an O vacancy with added N near the interface of amorphous HfO2 on amorphous In3GaZn2O8, 0.0 Å into the amorphous HfO2 from interface 2 | HISS (remark: one site in one model; includes a wider rearrangement of the stack; a lower structure may be missing; not checked against measurements) | passivation reaction energy at the midgap Fermi level of amorphous In3GaZn2O8, chemical potential set by N2 molecules (negative if exothermic): 2.26 eV | E_reaction (passivation by NH3, −3/2 H2) at E_F = E_midgap of a-In3GaZn2O8, negative for exothermic: 3.49 eV
an O vacancy with added N near the interface of amorphous SiO2 on amorphous InGaZnO4, 0.8 Å into the amorphous InGaZnO4 from interface 1 | r2SCAN (remark: one site in one model; a lower structure may be missing; the passivant doesn't stay bonded at the defect; includes a wider rearrangement of the stack; an unsure charge correction; its depth differs with its charge; not checked against measurements) | passivation reaction energy at the midgap Fermi level of amorphous InGaZnO4, chemical potential set by N2 molecules (negative if exothermic): 1.09 eV | E_reaction (passivation by NH3, −3/2 H2) at E_F = E_midgap of a-InGaZnO4, negative for exothermic: 2.08 eV
an O vacancy with added N near the interface of amorphous HfO2 on amorphous In2O3, 1.3 Å into the amorphous In2O3 from interface 1 | HSE06 (remark: one site in one model; a nearby site is lower; a lower state of another sort isn't counted; a lower structure may be missing; includes a wider rearrangement of the stack; an unsure charge correction; not checked against measurements) | passivation reaction energy at the midgap Fermi level of amorphous In2O3, chemical potential set by N2 molecules (negative if exothermic): -0.39 eV | E_reaction (passivation by NH3, −3/2 H2) at E_F = E_midgap of a-In2O3, negative for exothermic: 0.72 eV
V_O with added N near the a-Al2O3/a-InGaZn4O7 interface, 1.9 Å deep in a-Al2O3, measured from interface 1 | HSE06 (remark: one site in one model; a lower structure may be missing; includes a wider rearrangement of the stack; not checked against measurements) | passivation reaction energy at the midgap Fermi level of amorphous InGaZn4O7, chemical potential set by N2 molecules (negative if exothermic): 2.51 eV | E_reaction (passivation by NH3, −3/2 H2) at E_F = E_midgap of a-InGaZn4O7, negative for exothermic: 3.62 eV
O vacancy with one extra N atom near the interface between (001)-oriented bixbyite In2O3 and an amorphous Al2O3 overlayer, 5.2 Å deep in a-Al2O3, measured from interface 1 | HISS (remark: one site in one model; a nearby site is lower; a lower state of another sort isn't counted; a lower structure may be missing; the passivant doesn't stay bonded at the defect; includes a wider rearrangement of the stack; not checked against measurements) | ΔE_r (exothermic if negative) for passivation with N2 molecules as the atom source or sink, at ε_F = midgap of In2O3 (bixbyite): -1.71 eV | passivation reaction energy (negative if exothermic) from NH3, releasing 3/2 H2 (Fermi level at mid-gap of bixbyite In2O3): -0.48 eV
V_O with added N near the a-HfO2/a-InGa3Zn2O8 interface, 2.5 Å deep in a-InGa3Zn2O8, measured from interface 1 | r2SCAN (remark: one site in one model; includes a wider rearrangement of the stack; a lower structure may be missing; its depth differs with its charge; not checked against measurements) | passivation reaction energy at the midgap Fermi level of amorphous InGa3Zn2O8, chemical potential set by N2 molecules (negative if exothermic): 1.12 eV | E_reaction (passivation by NH3, −3/2 H2) at E_F = E_midgap of a-InGa3Zn2O8, negative for exothermic: 2.11 eV